compound & system & functional & remark & relaxation energy (charge +3, from the geometry of charge +2) [eV] & Huang Rhys factor (charge +3, from the geometry of charge +2) & effective phonon energy (charge +3, along the +3/+2 configuration coordinate) [meV] & relaxation energy (charge +2, from the geometry of charge +3) [eV] & Huang Rhys factor (charge +2, from the geometry of charge +3) & effective phonon energy (charge +2, along the +3/+2 configuration coordinate) [meV] \\
\hline
wurtzite AlN & P_N defect, total spin moment of 1 μB in the +3 charge state and 0 μB in the +2 charge state & DD-r²SCAN & the same atoms are lower as another defect; such values missed their lab check & 0.84 & 14 & 53 & 0.93 & 15 & 57 \\